Computed values

| Formula | Symmetry | Case | Theory | Remark | Result |
|---|---|---|---|---|---|
| VIn2AlO6 | R3 | - | AK13 | - | maximum local spin moment 1.938 μ_B |
| NaAlSe2 | C2/m | neutral missing sodium atom (V(Na)), 48-atom cell | DFT-r2SCAN | - | calculated widest gap in the density of states around EF 3.286 eV; calculated HOMO-LUMO gap 0.000 eV |
| BaCo2F6 | P-31m | (11-20) surface, 8.0 Å film | DFT-PBEsol | - | ionization potential 4.75 eV |
| Ca2Pt4NiGe3 | P-4m2 | neutral hydrogen interstitial defect (H(i)), 30-atom cell, from the pure elements | optPBE-vdW | doubtful: it includes the strain energy of another functional's geometry | defect formation energy 0.16 eV |
| Ti5GeSb2 | I4/mcm | (101) surface, 11.5 Å film | PET-OMat-S (machine-learned potential) | - | γ_surf 1.34 J/m² |
| YAgSn | P63mc | (10-10) surface, 12.1 Å film | DFT-HSE06 | doubtful: it includes the strain energy of another functional's geometry | γ_surf 1.33 J/m² |
| La3AgSnS7 | P63 | I substituting for S (site 3 of 3), 1 in 28 | DFT-HSE06 | doubtful: it includes the strain energy of another functional's geometry | ΔE_sub 1.99 eV |
| Zr3RhPd2Al3 (10-10) surface | P-62m | 6.2 Å film | PET-MAD-S 1.6 (machine-learned potential) | - | γ_surf 2.05 J/m² |
| KNaLiRhH6 | F-43m | - | DFT-r2SCAN | - | average volume per atom 10.7 Å³ per atom |
| ordered WGe0.2Si1.8 | I4mm | niobium substitutional on tungsten (Nb(W)) (site 1 of 5), 20% Nb | DFT-PBEsol | - | N(E) within ~0.4 eV of EF 0.194 states/eV per atom |
| V3Rh5 | Amm2 | - | MACE-MPA-0 (machine-learned potential) | - | formation energy from the elements -0.37 eV/atom |
| Zr2FePd | P4/mmm | - | v2-sregTM | - | magnetic moment 0.21 μB/atom |